Simulation summary

Within TPSS, Hf2Ga in I4/mcm is found to have a theoretical band gap of 0.00 eV. In experiments on Hf2Ga (I4/mcm), the band gap is 0 eV (C16 (Al2Cu type), a metal, no gap).
Within HSE06@PBE, CsAsF6 in R-3 is found to have a theoretical band gap of 8.22 eV.